Relaxed structures from a DFT study of an O vacancy near the interface of monoclinic ZrO2(001) on amorphous SiO2

They can include metastable forms and reference structures, such as a clean host or a free molecule. Learned potentials proposed many of the starting structures, and made any amorphous part.

A periodic cell (O177Si39Zr50, charge +2), relaxed in r2SCAN:
266
Lattice="11.5549 0 0 0.1303 11.6515 0 0 0 26.6745" pbc="T T T"
O 9.982 10.758 0.033
O 3.505 11.571 0.033
O 3.149 8.732 0.13
O 0.525 4.178 0.248
O 10.974 1.604 0.279
O 6.742 4.338 0.305
O 1.271 6.991 0.285
O 0.927 9.639 0.272
O 9.548 5.847 0.422
O 7.495 0.371 0.574
Zr 5.806 11.431 0.564
O 5.444 7.012 1.101
Zr 3.504 6.828 1.2
Zr 5.239 3.49 1.256
Zr 9.235 0.837 1.401
Zr 10.794 9.336 1.377
Zr 8.228 4.635 1.511
Zr 1.08 2.326 1.649
Zr 0.12 5.762 1.574
Zr 2.565 10.247 1.563
O 3.787 4.788 1.803
Zr 6.897 8.08 1.755
O 1.367 0.35 1.934
O 8.615 2.732 1.868
O 6.019 9.88 1.906
O 10.887 7.495 2.21
O 5.466 1.808 2.489
O 10.265 10.975 2.544
O 7.818 6.365 2.61
O 0.766 4.083 2.71
O 3.303 8.556 2.67
O 8.782 8.831 2.737
O 1.89 6.324 2.766
O 4.022 11.129 2.762
O 11.077 1.811 2.915
O 2.85 2.595 2.903
O 6.548 4.139 2.862
O 10.121 5.141 3.03
O 0.985 9.683 2.975
O 8.117 0.586 3.244
O 5.967 7.746 3.614
Zr 0.249 0.023 3.812
Zr 7.184 2.321 3.794
Zr 2.623 4.583 3.754
Zr 9.533 7.114 3.81
Zr 4.907 9.499 3.847
Zr 3.954 1.154 4.005
Zr 10.877 3.492 4.238
Zr 1.775 8.015 4.19
Zr 8.72 10.467 4.156
Zr 6.362 5.81 4.255
O 4.355 5.364 4.491
O 6.726 10.166 4.53
O 1.996 0.605 4.591
O 8.918 3.048 4.618
O 11.337 7.533 4.697
O 5.848 1.371 5.079
O 10.606 10.69 5.122
O 1.259 3.712 5.171
O 8.26 6.043 5.207
O 3.653 8.363 5.214
O 11.281 1.524 5.449
O 6.652 3.853 5.449
O 2.085 6.171 5.424
O 9.046 8.51 5.431
O 4.422 10.879 5.392
O 3.567 2.349 5.711
O 1.344 9.25 5.803
O 8.326 11.534 5.945
O 10.527 4.591 5.958
O 5.965 6.689 6.114
Zr 1.604 1.792 6.388
Zr 10.94 8.73 6.432
Zr 6.327 11.102 6.39
Zr 8.51 4.131 6.463
Zr 3.933 6.439 6.457
Zr 9.967 0.474 6.805
Zr 5.319 2.822 6.76
Zr 3.116 9.791 6.809
Zr 0.752 5.162 6.861
Zr 7.743 7.449 6.881
O 4.419 4.626 7.225
O 6.777 9.246 7.157
O 2.256 11.64 7.189
O 9.095 2.342 7.255
O 11.472 7.002 7.352
O 6.211 1.118 7.708
O 10.94 10.408 7.712
O 1.616 3.434 7.767
O 3.994 8.067 7.817
O 8.609 5.738 7.861
O 0.108 1.308 8.047
O 4.813 10.625 7.994
O 7.041 3.672 8.066
O 2.454 5.981 8.087
O 9.419 8.282 8.084
O 4.157 2.422 8.489
O 1.923 9.371 8.483
O 8.829 0.112 8.559
O 11.18 4.773 8.658
O 6.677 7.122 8.744
Zr 7.954 1.929 9.007
Zr 5.688 8.916 9.036
Zr 1.093 11.236 8.996
Zr 3.322 4.27 9.056
Zr 10.295 6.616 9.18
Zr 4.691 0.64 9.359
Zr 9.432 9.947 9.433
Zr 0.121 2.957 9.459
Zr 7.127 5.289 9.535
Zr 2.482 7.657 9.527
O 2.715 0.202 9.812
O 7.433 9.63 9.793
O 5.114 4.906 9.946
O 9.695 2.437 9.992
O 0.524 7.154 10.031
O 6.59 0.889 10.316
O 11.317 10.253 10.282
O 2.001 3.236 10.37
O 4.42 7.834 10.446
O 9 5.482 10.509
O 7.387 3.351 10.623
O 5.168 10.344 10.594
O 0.455 1.033 10.652
O 2.843 5.683 10.693
O 9.757 8.043 10.772
O 4.308 1.715 11.105
O 2.102 8.996 11.132
O 9.003 11.106 11.188
O 11.307 3.947 11.321
O 6.716 6.199 11.571
Zr 2.3 1.24 11.66
Zr 9.261 3.672 11.713
Zr 4.714 5.983 11.728
Zr 7.097 10.576 11.7
Zr 0.095 8.385 11.799
Zr 10.658 0.039 11.936
Zr 6.143 2.251 11.881
Zr 3.856 9.584 11.986
Zr 1.551 4.668 12.097
O 7.577 8.856 12.437
Zr 8.449 7.106 12.451
O 3.052 11.278 12.471
O 5.005 3.901 12.595
O 1.47 7.014 12.649
O 10.999 9.958 12.78
O 9.666 1.709 12.937
O 2.536 2.95 12.948
O 7.236 0.723 12.965
O 4.016 7.803 13.067
O 7.627 3.132 13.153
O 9.431 4.988 13.195
O 10.537 7.152 13.211
O 5.493 10.634 13.161
O 0.662 0.64 13.26
O 3.28 5.482 13.346
Si 3.999 3.131 13.645
O 4.741 1.606 13.676
O 0.471 4.876 13.698
Si 2.723 6.979 13.666
Si 8.257 1.758 13.763
Si 10.674 5.683 13.988
Si 5.016 0.06 14.322
O 1.568 9.879 14.317
O 8.077 6.96 14.405
Si 0.807 11.348 14.57
O 3.928 3.581 15.145
O 3.92 11.077 15.119
O 2.324 7.474 15.151
O 10.859 11.057 15.158
O 8.184 1.709 15.38
O 6.108 0.281 15.473
O 10.552 5.554 15.579
Si 1.603 8.857 15.602
O 9.034 9.086 15.596
O 1.516 0.372 15.798
Si 8.228 7.678 15.835
O 11.609 8.661 15.991
Si 10.412 9.771 16.064
Si 6.876 1.395 16.344
O 6.762 7.918 16.442
Si 2.918 11.179 16.37
O 5.984 2.747 16.576
Si 4.595 3.607 16.607
O 2.43 9.665 16.749
O 4.751 5.178 16.936
O 8.963 6.835 17.036
Si 10.272 5.896 17.123
O 3.49 0.29 17.594
O 3.482 2.959 17.572
O 10.263 10.28 17.568
O 4.545 7.764 17.667
O 7.221 0.724 17.77
O 11.506 6.719 17.766
Si 6.07 8.329 17.83
O 2.481 6.126 18.04
Si 4.079 6.234 17.979
O 6.355 9.907 17.968
O 10.131 4.572 18.085
Si 3.102 1.643 18.411
O 1.526 1.561 18.711
Si 1.105 6.394 18.839
Si 7.077 11.109 18.776
Si 10.111 10.575 19.131
O 6.61 7.625 19.209
O 4.696 5.801 19.412
O 8.517 10.72 19.434
O 10.821 0.255 19.474
Si 10.792 4.257 19.558
O 4.019 1.707 19.726
O 0.626 5.091 19.674
Si 0.382 1.353 19.839
O 1.276 7.647 19.83
O 11.117 2.73 19.918
O 6.006 11.443 19.936
O 10.782 9.37 19.989
O 7.198 5.224 20.111
Si 6.054 6.368 20.062
O 1.775 10.113 20.47
Si 0.667 8.92 20.584
Si 4.833 0.731 20.713
O 9.74 4.71 20.695
O 1.173 0.915 21.212
Si 8.274 4.894 21.276
O 3.809 11.549 21.519
O 5.794 1.64 21.632
O 5.607 6.732 21.595
Si 2.208 11.247 21.556
O 7.743 3.546 22.063
O 5.199 4.127 22.156
O 8.328 6.223 22.23
O 0.471 8.572 22.166
Si 6.275 2.94 22.42
Si 5.237 5.643 22.726
O 1.816 10.635 23.023
O 3.816 5.892 23.424
Si 0.839 9.412 23.489
Si 7.683 6.664 23.634
O 6.404 5.696 23.876
O 7.081 8.169 23.901
O 6.166 2.462 23.989
O 11.046 9.907 24.222
O 3.67 1.422 24.518
O 1.575 8.448 24.585
O 10.051 0.608 24.662
O 0.108 2.743 24.7
O 1.945 4.599 24.65
O 8.916 6.487 24.678
O 8.477 10.155 24.671
Si 3.445 5.203 24.825
Si 4.915 2.408 24.979
Si 9.931 10.688 25.066
Si 7.307 9.165 25.153
O 1.142 0.416 25.267
O 4.367 3.912 25.268
Si 11.306 1.307 25.37
Si 1.158 3.59 25.571
Si 2.632 0.915 25.666
O 6.124 10.032 25.81
O 3.554 6.228 26.003
Si 9.259 7.118 26.105
Si 1.675 8.37 26.176
O 10.392 8.19 26.327
O 2.164 2.414 26.376
O 7.859 8.095 26.416
O 5.282 1.878 26.481

A periodic cell (O177Si39Zr50, charge +2), relaxed in r2SCAN:
266
Lattice="11.5549 0 0 0.1303 11.6515 0 0 0 26.6745" pbc="T T T"
O 9.267 7.991 0.248
O 2.705 8.283 0.225
Zr 5.935 11.139 0.165
O 11.008 1.536 0.283
O 0.812 4.111 0.309
O 6.887 4.19 0.288
O 9.943 5.445 0.324
O 0.697 9.543 0.256
O 7.512 0.356 0.529
O 5.644 7.053 0.529
Zr 5.359 3.406 1.262
Zr 3.878 6.824 1.333
Zr 10.518 9.278 1.347
Zr 9.213 0.807 1.365
Zr 7.063 8.111 1.372
Zr 8.357 4.58 1.473
Zr 2.493 10.125 1.533
Zr 1.139 2.241 1.678
Zr 0.151 5.587 1.677
O 5.906 9.777 1.786
O 1.401 0.258 1.897
O 8.72 2.686 1.899
O 4.145 4.842 1.998
O 11.033 7.432 2.141
O 7.918 6.39 2.411
O 10.262 10.924 2.494
O 5.472 1.878 2.63
O 3.316 8.493 2.609
O 1.965 6.231 2.678
O 0.782 3.975 2.789
O 8.809 8.813 2.759
O 3.918 11.018 2.815
O 11.136 1.715 2.933
O 2.888 2.57 2.87
O 6.726 4.113 2.861
O 10.173 5.091 3.024
O 1.037 9.649 3.024
O 8.11 0.529 3.227
O 5.734 7.508 3.164
Zr 4.946 9.418 3.73
Zr 7.214 2.28 3.829
Zr 2.695 4.527 3.761
Zr 9.555 7.07 3.765
Zr 0.427 11.586 3.798
Zr 3.995 1.07 4.002
Zr 6.362 5.798 4.123
Zr 1.782 7.957 4.149
Zr 8.725 10.442 4.157
Zr 10.933 3.364 4.298
O 6.753 9.984 4.508
O 2.001 0.603 4.584
O 8.969 2.976 4.641
O 4.402 5.249 4.578
O 11.352 7.478 4.662
O 5.888 1.279 5.106
O 8.252 6.004 5.084
O 3.667 8.309 5.142
O 10.618 10.657 5.101
O 1.319 3.659 5.21
O 6.684 3.78 5.449
O 2.118 6.119 5.387
O 9.082 8.45 5.419
O 4.462 10.81 5.358
O 11.303 1.498 5.474
O 3.61 2.289 5.71
O 1.365 9.185 5.782
O 10.555 4.554 5.948
O 8.33 11.489 5.93
O 5.986 6.774 5.952
Zr 1.642 1.75 6.402
Zr 8.533 4.084 6.441
Zr 3.974 6.397 6.421
Zr 10.963 8.683 6.419
Zr 6.323 11.057 6.372
Zr 9.981 0.432 6.803
Zr 5.345 2.779 6.759
Zr 7.752 7.424 6.826
Zr 3.143 9.739 6.758
Zr 0.783 5.117 6.857
O 4.491 4.616 7.25
O 6.829 9.228 7.173
O 2.286 11.588 7.175
O 9.118 2.306 7.262
O 11.493 6.958 7.328
O 6.225 1.072 7.712
O 10.957 10.368 7.691
O 1.647 3.395 7.788
O 8.613 5.723 7.787
O 4.019 8.039 7.773
O 4.831 10.589 7.976
O 0.135 1.262 8.051
O 7.074 3.635 8.066
O 2.477 5.948 8.062
O 9.438 8.245 8.075
O 8.838 0.07 8.546
O 4.18 2.398 8.496
O 1.944 9.332 8.451
O 11.199 4.734 8.642
O 6.656 7.069 8.675
Zr 7.973 1.893 9.009
Zr 5.707 8.886 9.016
Zr 1.124 11.19 8.99
Zr 3.344 4.249 9.052
Zr 10.307 6.58 9.158
Zr 4.705 0.608 9.358
Zr 9.435 9.908 9.423
Zr 0.142 2.921 9.463
Zr 7.14 5.262 9.5
Zr 2.489 7.632 9.501
O 2.731 0.178 9.816
O 7.444 9.571 9.815
O 9.712 2.395 10
O 5.135 4.884 9.953
O 0.527 7.142 10.001
O 6.6 0.866 10.318
O 11.318 10.226 10.263
O 2.02 3.213 10.391
O 9.012 5.417 10.428
O 4.427 7.809 10.423
O 7.397 3.324 10.619
O 5.179 10.323 10.578
O 0.479 1.008 10.651
O 2.852 5.66 10.672
O 9.756 8.003 10.776
O 4.324 1.681 11.12
O 2.104 8.991 11.1
O 9.009 11.095 11.172
O 11.316 3.929 11.313
O 6.741 6.216 11.563
Zr 2.313 1.243 11.675
Zr 9.266 3.665 11.696
Zr 4.73 5.98 11.704
Zr 7.1 10.579 11.694
Zr 11.639 8.377 11.776
Zr 10.662 0.038 11.919
Zr 6.151 2.244 11.88
Zr 3.847 9.589 11.964
Zr 1.562 4.656 12.094
Zr 8.428 7.13 12.518
O 7.588 8.885 12.485
O 3.043 11.269 12.48
O 5.021 3.904 12.565
O 1.46 6.996 12.6
O 11.01 9.958 12.758
O 9.677 1.706 12.928
O 7.246 0.722 12.96
O 2.563 2.961 12.992
O 3.993 7.826 13.062
O 5.485 10.662 13.141
O 7.643 3.13 13.155
O 9.412 5.034 13.15
O 0.67 0.652 13.253
O 3.283 5.495 13.316
O 10.528 7.185 13.25
Si 2.703 6.984 13.635
O 4.747 1.632 13.725
Si 4.037 3.174 13.666
O 0.456 4.884 13.682
Si 8.271 1.752 13.759
Si 10.661 5.691 13.975
Si 5.017 0.064 14.328
O 1.546 9.874 14.306
O 8.023 7.003 14.473
Si 0.805 11.354 14.558
O 4.106 3.764 15.124
O 2.25 7.451 15.115
O 3.928 11.065 15.126
O 10.843 11.094 15.123
O 8.201 1.686 15.375
O 6.123 0.253 15.473
O 10.493 5.517 15.557
Si 1.555 8.842 15.583
O 8.985 9.162 15.58
O 1.519 0.341 15.802
Si 8.219 7.745 15.892
O 11.558 8.703 15.991
Si 10.374 9.829 16.045
Si 6.899 1.361 16.344
Si 2.912 11.129 16.369
O 6.014 2.706 16.602
Si 4.645 3.59 16.633
O 6.806 7.967 16.622
O 2.421 9.612 16.726
Si 10.303 5.931 17.095
O 9.052 6.944 17.051
O 4.839 5.081 17.213
O 3.439 2.848 17.399
O 10.21 10.366 17.539
O 3.456 0.202 17.632
O 11.615 6.684 17.663
O 7.245 0.69 17.768
O 4.564 7.705 17.771
Si 6.052 8.345 17.99
O 10.099 4.65 18.095
O 2.521 6.026 18.132
O 6.244 9.941 18.133
Si 4.115 6.188 18.162
Si 3.062 1.61 18.346
O 1.481 1.564 18.631
Si 1.123 6.405 18.836
Si 7.052 11.151 18.845
Si 10.08 10.619 19.11
O 6.548 7.703 19.421
O 10.77 0.306 19.467
O 8.495 10.718 19.469
Si 10.742 4.317 19.565
O 3.972 1.771 19.659
O 0.543 5.193 19.74
O 4.63 5.907 19.673
O 1.307 7.72 19.744
Si 0.347 1.405 19.775
O 11.107 2.788 19.846
O 10.792 9.404 19.921
O 6.058 11.634 20.024
O 7.121 5.313 20.315
Si 5.992 6.471 20.32
O 1.774 10.193 20.414
Si 0.685 8.98 20.507
Si 4.79 0.879 20.724
O 9.671 4.68 20.707
O 1.15 1.007 21.147
Si 8.267 4.943 21.391
O 3.641 0.003 21.5
Si 2.173 11.343 21.499
O 5.623 1.888 21.663
O 5.62 6.833 21.882
O 0.481 8.617 22.087
O 7.713 3.615 22.195
O 8.477 6.272 22.324
Si 6.237 3.044 22.571
O 5.209 4.303 22.559
O 1.703 10.752 22.951
Si 5.406 5.811 23.12
Si 0.806 9.476 23.407
Si 7.964 6.8 23.755
O 7.337 8.298 23.881
O 4.11 6.108 24.039
O 6.194 2.43 24.091
O 6.702 5.842 24.12
O 10.98 9.794 24.214
O 8.454 10.525 24.316
O 1.634 8.588 24.498
O 10.195 0.642 24.566
O 3.705 1.398 24.56
O 2.19 4.354 24.584
O 9.28 6.629 24.712
O 0.236 2.709 24.759
Si 7.176 9.649 24.764
O 5.903 10.662 24.86
Si 9.9 10.768 24.922
Si 4.963 2.32 25.099
Si 3.515 5.116 25.148
O 1.196 0.317 25.293
Si 11.403 1.269 25.391
Si 1.353 3.475 25.609
O 4.501 3.848 25.589
Si 2.703 0.769 25.684
Si 1.324 8.312 26.04
Si 10.021 6.817 26.111
O 0.139 7.104 26.157
O 2.263 2.246 26.442
O 7.18 9.335 26.376
O 3.043 5.858 26.462
O 5.303 1.694 26.56
O 9.903 10.68 26.56
O 3.534 11.308 26.639

A periodic cell (O177Si39Zr50, charge +2), relaxed in HSE06:
266
Lattice="11.5549 0 0 0.1303 11.6515 0 0 0 26.6745" pbc="T T T"
O 9.99 10.761 0.043
O 3.507 11.561 0.052
O 3.138 8.727 0.156
O 10.971 1.603 0.3
O 0.54 4.182 0.271
O 6.757 4.34 0.336
O 1.266 6.989 0.298
O 0.922 9.629 0.304
O 9.544 5.844 0.435
Zr 5.82 11.384 0.498
O 7.488 0.338 0.601
O 5.432 7.024 1.111
Zr 3.499 6.832 1.209
Zr 5.256 3.507 1.277
Zr 9.222 0.839 1.415
Zr 10.782 9.34 1.389
Zr 8.237 4.635 1.536
Zr 0.119 5.769 1.587
Zr 2.555 10.251 1.587
Zr 1.078 2.331 1.673
O 3.807 4.794 1.828
Zr 6.883 8.076 1.762
O 1.368 0.358 1.949
O 8.61 2.728 1.861
O 5.981 9.869 1.865
O 10.885 7.499 2.214
O 5.441 1.877 2.55
O 10.259 10.983 2.548
O 7.818 6.378 2.613
O 0.759 4.094 2.723
O 3.288 8.563 2.683
O 8.78 8.839 2.737
O 1.892 6.325 2.764
O 4.003 11.126 2.795
O 11.088 1.82 2.928
O 2.824 2.606 2.927
O 6.575 4.155 2.874
O 10.124 5.152 3.031
O 0.984 9.698 2.99
O 8.126 0.602 3.26
O 5.964 7.754 3.607
Zr 0.245 0.031 3.813
Zr 7.173 2.328 3.806
Zr 2.618 4.593 3.753
Zr 9.529 7.123 3.804
Zr 4.897 9.502 3.846
Zr 3.942 1.161 4.014
Zr 10.876 3.495 4.245
Zr 1.769 8.018 4.197
Zr 8.715 10.474 4.158
Zr 6.358 5.819 4.259
O 4.355 5.368 4.493
O 6.72 10.179 4.509
O 1.984 0.616 4.594
O 8.915 3.074 4.603
O 11.331 7.547 4.688
O 5.847 1.369 5.087
O 10.6 10.699 5.116
O 1.258 3.718 5.176
O 8.251 6.051 5.2
O 3.646 8.369 5.209
O 11.278 1.524 5.447
O 6.654 3.846 5.445
O 2.088 6.171 5.411
O 9.05 8.507 5.42
O 4.428 10.866 5.393
O 3.569 2.324 5.725
O 1.344 9.229 5.811
O 8.326 11.507 5.949
O 10.528 4.579 5.958
O 5.963 6.686 6.104
Zr 1.599 1.787 6.379
Zr 8.512 4.128 6.447
Zr 3.934 6.435 6.441
Zr 10.937 8.725 6.42
Zr 6.325 11.1 6.375
Zr 9.967 0.468 6.798
Zr 5.321 2.819 6.756
Zr 3.117 9.79 6.802
Zr 0.754 5.157 6.856
Zr 7.743 7.449 6.872
O 6.77 9.237 7.135
O 9.075 2.328 7.223
O 4.412 4.62 7.205
O 2.244 11.63 7.169
O 11.46 6.991 7.328
O 6.208 1.111 7.695
O 10.938 10.403 7.695
O 1.618 3.43 7.759
O 8.604 5.737 7.841
O 3.991 8.064 7.798
O 0.113 1.305 8.03
O 7.053 3.669 8.045
O 4.821 10.62 7.976
O 2.461 5.976 8.06
O 9.424 8.278 8.066
O 4.184 2.432 8.487
O 1.944 9.382 8.477
O 8.85 0.117 8.553
O 11.196 4.773 8.64
O 6.688 7.124 8.722
Zr 7.96 1.927 8.979
Zr 3.327 4.268 9.027
Zr 5.697 8.912 9.006
Zr 1.1 11.238 8.971
Zr 10.301 6.61 9.152
Zr 4.7 0.637 9.338
Zr 0.131 2.956 9.443
Zr 9.438 9.945 9.414
Zr 7.135 5.287 9.511
Zr 2.487 7.654 9.499
O 2.72 0.221 9.772
O 7.44 9.636 9.762
O 9.699 2.455 9.947
O 5.121 4.918 9.91
O 0.529 7.162 9.989
O 11.321 10.262 10.249
O 6.597 0.893 10.288
O 2.008 3.239 10.349
O 4.423 7.834 10.41
O 9.002 5.47 10.471
O 0.47 1.028 10.633
O 7.396 3.345 10.587
O 5.18 10.332 10.562
O 2.852 5.674 10.655
O 9.775 8.026 10.743
O 4.322 1.694 11.08
O 2.113 8.965 11.108
O 9.02 11.074 11.173
O 11.315 3.936 11.285
O 6.722 6.198 11.538
Zr 2.321 1.229 11.624
Zr 9.27 3.666 11.667
Zr 4.723 5.981 11.677
Zr 7.109 10.562 11.664
Zr 6.154 2.245 11.845
Zr 0.103 8.358 11.764
Zr 10.682 0.01 11.907
Zr 3.864 9.571 11.942
Zr 1.565 4.652 12.062
Zr 8.449 7.102 12.436
O 7.583 8.846 12.396
O 3.048 11.255 12.407
O 5.022 3.895 12.546
O 1.469 6.984 12.61
O 11.039 9.935 12.738
O 7.234 0.712 12.92
O 9.672 1.68 12.885
O 2.556 2.939 12.913
O 4.016 7.785 13.011
O 7.65 3.11 13.098
O 9.428 4.981 13.148
O 5.493 10.627 13.116
O 0.66 0.607 13.243
O 10.538 7.133 13.176
O 3.291 5.465 13.288
O 4.767 1.613 13.632
Si 4.019 3.137 13.603
O 0.471 4.855 13.643
Si 2.731 6.959 13.614
Si 8.269 1.737 13.713
Si 10.677 5.659 13.944
Si 5.029 0.064 14.271
O 1.583 9.854 14.291
O 8.078 6.959 14.381
Si 0.803 11.309 14.547
O 3.976 3.593 15.103
O 2.345 7.45 15.1
O 10.861 11.002 15.14
O 3.915 11.124 15.066
O 8.189 1.692 15.329
O 6.119 0.266 15.425
O 10.567 5.511 15.535
Si 1.64 8.833 15.571
O 9.076 9.025 15.62
O 1.498 0.326 15.786
Si 8.246 7.631 15.83
O 0.105 8.64 15.999
Si 10.447 9.728 16.072
Si 6.889 1.372 16.302
Si 2.927 11.163 16.328
O 6.794 7.891 16.459
O 6 2.72 16.55
Si 4.611 3.58 16.579
O 2.498 9.632 16.695
O 4.752 5.138 16.957
O 8.968 6.747 17.004
Si 10.289 5.828 17.085
O 3.49 2.907 17.515
O 3.484 0.255 17.57
O 10.303 10.241 17.573
O 7.231 0.686 17.72
O 11.515 6.656 17.73
O 4.569 7.723 17.669
Si 6.089 8.295 17.84
Si 4.088 6.202 17.994
O 6.36 9.874 17.985
O 10.156 4.509 18.052
O 2.49 6.112 18.062
Si 3.109 1.611 18.379
O 1.537 1.542 18.694
Si 1.095 6.364 18.831
Si 7.09 11.094 18.754
Si 10.125 10.559 19.126
O 6.621 7.592 19.221
O 4.7 5.781 19.429
O 8.531 10.715 19.407
O 10.835 0.237 19.456
Si 10.795 4.216 19.538
O 4.027 1.681 19.692
O 0.615 5.065 19.668
Si 0.4 1.326 19.824
O 1.228 7.616 19.826
O 11.139 2.7 19.915
O 6.037 11.459 19.918
O 10.776 9.367 20.018
O 7.191 5.193 20.129
Si 6.057 6.345 20.077
O 1.782 10.065 20.475
Si 0.657 8.893 20.598
Si 4.838 0.717 20.691
O 9.725 4.654 20.66
O 1.191 0.876 21.189
Si 8.276 4.847 21.274
Si 2.222 11.211 21.542
O 3.819 11.516 21.485
O 5.766 1.63 21.636
O 5.618 6.713 21.61
O 7.74 3.505 22.065
O 5.209 4.116 22.185
O 8.363 6.169 22.235
O 0.474 8.552 22.182
Si 6.269 2.914 22.431
Si 5.258 5.631 22.748
O 1.831 10.615 23.015
O 3.845 5.883 23.46
Si 0.851 9.403 23.496
Si 7.721 6.64 23.628
O 6.434 5.69 23.884
O 7.132 8.152 23.871
O 6.16 2.434 23.999
O 11.065 9.913 24.23
O 3.676 1.418 24.556
O 1.578 8.454 24.607
O 10.062 0.607 24.68
O 0.109 2.745 24.728
O 1.967 4.571 24.666
O 8.946 6.48 24.683
O 8.504 10.14 24.674
Si 3.459 5.187 24.85
Si 4.925 2.398 25.009
Si 7.336 9.14 25.128
Si 9.949 10.685 25.077
O 1.147 0.42 25.287
O 4.387 3.904 25.3
Si 11.31 1.308 25.396
Si 1.164 3.585 25.596
Si 2.633 0.914 25.696
O 6.142 10.013 25.755
O 3.543 6.205 26.034
Si 9.258 7.111 26.116
Si 1.668 8.369 26.198
O 2.16 2.406 26.405
O 7.849 8.076 26.407
O 10.375 8.195 26.352
O 5.297 1.869 26.51
